DFT results

Calculations on Hf$_{3}$NbN$_{4}$ in C2/m, No. 12 with PET-OMAD-S (machine-learned potential) yield a volume of 11.2 Å³/atom. Calculations on Sr$_{2}$ZrTiO$_{6}$ in I4/m, No. 87 with r²SCAN yield a computed widest gap near the Fermi level of 3.053 eV and a computed gap between filled and empty levels of 3.053 eV. With PBE, we obtain for a (110) film of LiAg (about 11 Å thick) a work function of 3.52 eV. Calculations on a sheet of AuBr in P42/ncm (1 layer) with r²SCAN+D3(BJ) (remark: doubtful) yield a mean electron effective mass of 1.80 m_e.